| compound | case | method | remark | low-frequency dielectric constant for E ⊥ c, clamped cell | static dielectric constant parallel to c at constant strain, ε∥^S |
|---|---|---|---|---|---|
| w-Al₀.₇₅Sc₀.₂₅N:In with In at 4.17% of cation sites | 0 GPa, Al₃₄Sc₁₂In₂N₄₈ quasirandom supercell, single configuration | DFT-LDA | - | 9.55 | 12.53 |
| wz-AlN:Mg,Ti with 8.33% Mg and 8.33% Ti as percentages of all cation sites | (0001)-oriented film at +2% biaxial strain, single Al₄₀Mg₄Ti₄N₄₈ special quasirandom structure | r²SCAN | not checked against measurements | 8.97 | 11.70 |
| wz-AlN:Ca,Ta with 33.3% Ca and 16.7% Ta as percentages of all cation sites | 0 GPa, Al₂₄Ca₁₆Ta₈N₄₈ quasirandom supercell, single configuration | DFT-LDA | - | 12.86 | 15.05 |
| wurtzite AlN doped with Sc (16.7% of all cation sites), with the dopants filling adjacent c-planes in sequence | Al₄₀Sc₈N₄₈ periodic cell, no epitaxial constraint, relaxed lattice | r²SCAN+rVV10 | - | 8.78 | 10.03 |
| wz-AlN:Be,Hf with 12.5% Be and 12.5% Hf as percentages of all cation sites | 0 GPa, Al₃₆Be₆Hf₆N₄₈ quasirandom supercell, single configuration | r²SCAN+rVV10 | linear only in small fields | 9.35 | 15.38 |
| wz-Al₀.₆₇Sc₀.₃₃N:Zn,Hf with 8.33% Zn and 8.33% Hf as percentages of all cation sites | 0 GPa, Al₂₄Sc₁₆Hf₄Zn₄N₄₈ quasirandom supercell, single configuration | DFT-LDA | - | 10.54 | 19.23 |
| cation-deficient wurtzite AlN with 2.08% of cation sites vacant to compensate Zr on 6.25% of cation sites | (0001)-oriented film at 0% biaxial strain, single Al₄₄Zr₃N₄₈ special quasirandom structure | r²SCAN | not checked against measurements | 8.37 | 11.71 |
| wz-AlN:Ca,Si with 8.33% Ca and 8.33% Si as percentages of all cation sites | (0001)-oriented film at +2% biaxial strain, single Al₄₀Ca₄Si₄N₄₈ special quasirandom structure | r²SCAN+rVV10 | not checked against measurements | 8.83 | 10.30 |
| cation-deficient wurtzite ZnO with 2.08% of cation sites vacant to compensate In on 4.17% of cation sites | 0 GPa, Zn₄₅In₂O₄₈ quasirandom supercell, single configuration | DFT-LDA | not checked against measurements; the gap is narrow, which makes responses unsure | 9.74 | 11.61 |
| w-GaN:Sc with Sc at 33.3% of cation sites | 0 GPa, Ga₃₂Sc₁₆N₄₈ quasirandom supercell, single configuration | GGA-PBEsol | not checked against measurements | 11.26 | 13.89 |
| w-GaN:B with B at 12.5% of cation sites | 0 GPa, Ga₄₂B₆N₄₈ quasirandom supercell, single configuration | r²SCAN+rVV10 | not checked against measurements | 9.95 | 11.44 |
| cation-deficient wurtzite Zn₀.₆₇Mg₀.₃₃O with 4.17% of cation sites vacant to compensate La on 8.33% of cation sites | 0 GPa, Zn₂₆Mg₁₆La₄O₄₈ quasirandom supercell, single configuration | GGA-PBEsol | not checked against measurements | 11.40 | 12.70 |